First-principles data

Within DFT-PBEsol, the band of the C-H stretch of CH3 bonded to N (mixed with the antisymmetric C-H stretch of CH3 bonded to N; the higher in wavenumber of 2 such; 2 modes per cell) at the reacting site before the step N-Hf(NH2)(NMe2)2* + NH3 → N-Hf(NH2)2(NMe2)* + HNMe2 (earlier: Hf(NMe2)4 binds at N-H and loses NMe2 as HNMe2, then NH3 replaces the grafted group's NMe2 with NH2, releasing HNMe2) on β-Si3N4(0001) with 6.0 NH2/nm² and 6.0 NH/nm² (in-plane cell area of 1.5 nm²) (remark: not checked against measurements) is found to have an IR intensity per cell with the field normal to the surface of 9.9 km/mol.

Within r²SCAN+rVV10 on rescaled rev-vdW-DF2 geometries, Pt in place of one Al atom 2.9 Å below the Al-terminated NiAl(100) surface (remark: the same calculation in rev-vdW-DF2 missed its lab check on pure metals; the clean slab may be magnetic) is found to have an E_sub (Pt replacing Al, solid Pt and Al as references) of 0.25 eV.